DFT results

monoclinic ZrO2 (space group P21/c), vacancy of O next to a vacancy of O, charge +1, spin 1/2, on the O site with 4 Zr at a mean 2.21 Å and the O site with 3 Zr at a mean 2.09 Å, about C1 symmetry, nucleus: Zr with 6 O at 2.03 to 2.26 Å, with the most spin by PBEsol on HSE06 geometries -> net spin on the atom (in its Voronoi cell) 0.248 electrons
zinc-blende SiGe (space group F-43m), interstitial Si, an ordered alloy, charge +1, spin 1/2, about C1 symmetry, nucleus: Ge with 5 Si at 2.39 to 2.76 Å and 2 Ge at 2.49 to 2.77 Å, part of the defect, 2.39 Å from the atom with the most spin by r2SCAN on HSE06 geometries (remark: this charge is never the stable one; sensitive to the k-mesh) -> net spin on the atom (in its Voronoi cell) 0.055 electrons
4H-SiC, Si vacancy neighboring P at the Si position, 4H polytype, charge -1, spin 1, on the hexagonal site of Si and the quasi-cubic site of Si, about Cs symmetry, nucleus: P with 4 C at 1.69 to 1.86 Å, part of the defect, 3.73 Å from the atom with the most spin by DD-PBE0 on HSE06 geometries -> net spin on the atom (in its Voronoi cell) -0.001 electrons
diamond cubic Si (space group Fd3̄m, No. 227), F in an interstitial position neighboring Au on a lattice site, charge +1, spin 1/2, about Cs symmetry, nucleus: F with 1 Si at 1.62 Å, part of the defect, 3.19 Å from the atom with the most spin by PBEsol on HSE06 geometries -> net spin on the atom (in its Voronoi cell) 0.010 electrons
tetragonal SrTiO3 (space group I4/mcm), Cu on Ti's site, charge -1, spin 1, about C1 symmetry, nucleus: Cu with 6 O at 1.97 to 2.00 Å, part of the defect and with the most spin by DFT-HSE06 (remark: some of the distortion may be the host's own) -> net spin on the atom (in its Voronoi cell) 1.099 electrons, net s spin on the atom (in its PAW sphere) -0.007 electrons, net p spin on the atom (in its PAW sphere) -0.011 electrons, net d spin on the atom (in its PAW sphere) 1.123 electrons
zinc-blende InP (space group F-43m), vacancy of P, charge +2, spin 1/2, about C3v symmetry, nucleus: P with 4 In at 2.51 to 2.59 Å, 2.51 Å from the atom with the most spin, mean of 6 alike by DFT-HSE06 (remark: this charge is never the stable one) -> net spin on the atom (in its Voronoi cell) 0.016 electrons, net p spin on the atom (in its PAW sphere) 0.006 electrons, net d spin on the atom (in its PAW sphere) 0.001 electrons
α-quartz SiO2 (space group P3221), C on O's site next to Mg on Si's site, charge -1, spin 1/2, about C1 symmetry, nucleus: Si with 3 O at 1.63 to 1.65 Å and 1 C at 1.79 Å, 1.79 Å from the atom with the most spin by r2SCAN on HSE06 geometries -> net spin on the atom (in its Voronoi cell) 0.051 electrons
monoclinic HfO₂ (space group P2₁/c, No. 14), Fe at the Hf position, charge -2, spin 2, about C1 symmetry, nucleus: Hf with 7 O at 1.96 to 2.29 Å, 3.85 Å from the atom with the most spin by DFT-HSE06 -> net spin on the atom (in its Voronoi cell) 0.004 electrons, net d spin on the atom (in its PAW sphere) 0.005 electrons
corundum (Al₂O₃), N at the O position neighboring N at the O position, charge +1, spin 1/2, about C1 symmetry, nucleus: Al with 4 O at 1.76 to 2.22 Å and 2 N at 1.86 to 2.05 Å, 2.05 Å from the atom with the most spin by DFT-HSE06 -> net spin on the atom (in its Voronoi cell) 0.024 electrons, net s spin on the atom (in its PAW sphere) -0.002 electrons, net p spin on the atom (in its PAW sphere) 0.005 electrons, net d spin on the atom (in its PAW sphere) 0.012 electrons
wurtzite AlN, Si at the N position, charge +1, spin 1, about Cs symmetry, nucleus: Si with 4 Al at 2.26 to 2.41 Å, part of the defect and with the most spin by r2SCAN on HSE06 geometries -> net spin on the atom (in its Voronoi cell) 0.947 electrons
β-Si₃N₄, O in an interstitial position neighboring Ge at the Si position, charge -1, spin 1/2, about C1 symmetry, nucleus: N with 2 Si at 1.71 to 1.78 Å and 1 Ge at 1.82 Å, 2.17 Å from the atom with the most spin by r2SCAN on HSE06 geometries (remark: this charge is never the stable one) -> net spin on the atom (in its Voronoi cell) 0.217 electrons
C (space group Fd3̄m, No. 227), Cl on a lattice site, charge -1, spin 1, about C2v symmetry, nucleus: C with 4 C at 1.53 to 1.55 Å, 2.33 Å from the atom with the most spin, mean of 4 alike by r2SCAN on HSE06 geometries -> net spin on the atom (in its Voronoi cell) 0.029 electrons
rutile SnO₂, N at the O position, charge +1, spin 1, about Cs symmetry, nucleus: Sn with 6 O at 2.05 to 2.10 Å, 4.83 Å from the atom with the most spin by DD-PBE0 on HSE06 geometries (remark: this charge is never the stable one) -> net spin on the atom (in its Voronoi cell) 0.000 electrons
InGaZnO₄ (space group P2/m, No. 10), Fe at the Ga position, Ga and Zn ordered in rows, charge +1, spin 2, about Cs symmetry, nucleus: O with 1 Fe at 1.83 Å and 2 Zn at 2.00 Å, 1.83 Å from the atom with the most spin by r2SCAN on HSE06 geometries -> net spin on the atom (in its Voronoi cell) 0.188 electrons
HfZrO₄ (space group Pc, No. 7), Cu at the Hf position, polar orthorhombic phase, Hf and Zr in alternate (001) planes, charge +1, spin 2, about C1 symmetry, nucleus: Zr with 7 O at 2.04 to 2.30 Å, 3.62 Å from the atom with the most spin by DD-PBE0 on HSE06 geometries (remark: this charge is never the stable one; a lower, rearranged state exists) -> net spin on the atom (in its Voronoi cell) 0.004 electrons
zircon-type HfSiO₄, Si vacancy, charge +1, spin 3/2, about Cs symmetry, nucleus: O with 1 O at 1.31 Å and 2 Hf at 2.21 to 2.84 Å, 6.54 Å from the atom with the most spin by r2SCAN on HSE06 geometries (remark: this charge is never the stable one; a lower, rearranged state exists; the state is in doubt; the ground state is unsure) -> net spin on the atom (in its Voronoi cell) 0.516 electrons
cubic GaAs, Ga vacancy, charge -2, spin 1/2, about C3v symmetry, nucleus: Ga with 4 As at 2.45 to 2.46 Å, 6.21 Å from the atom with the most spin, mean of 3 alike by DFT-HSE06 (remark: sensitive to the k-mesh) -> net spin on the atom (in its Voronoi cell) 0.008 electrons, net p spin on the atom (in its PAW sphere) 0.006 electrons, net d spin on the atom (in its PAW sphere) 0.002 electrons
sinoite (Si₂N₂O), H in an interstitial position neighboring an O-on-N antisite, charge -1, spin 1/2, about C1 symmetry, nucleus: Si with 1 O at 1.63 Å and 3 N at 1.73 Å, 4.99 Å from the atom with the most spin by DD-PBE0 on HSE06 geometries (remark: this charge is never the stable one) -> net spin on the atom (in its Voronoi cell) 0.009 electrons